DFT results

melt-quenched amorphous InGaZnO4 (quench rate 270 K/ps), O atom (of those within 4 Å) whose 1s level changes most at an O vacancy holding one H (charge +1) / HSE06 on r²SCAN geometries (remark: such values missed their lab check; a learned potential made the glass; some sites include a lasting rearrangement of the glass) / mean absolute nuclear quadrupole coupling constant C_Q of oxygen-17 across 24 sites: 4.12 MHz / minimum magnitude of the ¹⁷O quadrupolar coupling constant C_Q over 24 sites: 0.92 MHz / max abs(C_Q) of ¹⁷O over 24 sites: 7.10 MHz / 1σ variation over 24 sites in the unsigned ¹⁷O NMR quadrupolar coupling C_Q: 1.71 MHz / mean magnitude of the ¹⁷O quadrupolar coupling constant C_Q over the 3 sites coordinated by 1 Ga and 2 Zn: 3.93 MHz / mean magnitude of the ¹⁷O quadrupolar coupling constant C_Q over the 3 sites coordinated by 2 In and 1 Ga: 6.07 MHz
gaseous BMe3(AsH3), name: (arsine)trimethylboron / r²SCAN-D4//ωB97X-D3(BJ) (remark: not checked against measurements) / IE_v: 9.54 eV / IP_ad: 8.70 eV / adiabatic EA with the anion optimized to a complex of weakly interacting fragments: 0.47 eV / E(neutral) − E(anion) at the optimised anion geometry (weakly bound fragments): 2.27 eV
the gas-phase ion-pair formation e⁻ + FeO2 → FeO⁺ + O⁻ + e⁻ / B2GP-PLYP-D3(BJ)//ωB97X-D3(BJ) (remark: not checked against measurements; a ground state's spin is unsure) / 0 K thermochemical limit for the reaction: 10.78 eV
Ir(111)-(2×2)-O (θ = 1/4, fcc sites), Cl atom (bonded to B, and to Ir of the surface; one of 2 alike) of intact adsorbed BCl3, adsorption density 0.98 nm⁻² / RPBE ΔSCF on r²SCAN+rVV10 geometries (remark: not checked against measurements; partly dissociated, with a bond stretched by over 18%; a bond of the surface opens) / Cl 2p3/2 binding energy plus the adsorbate-free surface's work function minus the 2p3/2 binding energy of Cl bonded to B in gaseous BCl3: -3.14 eV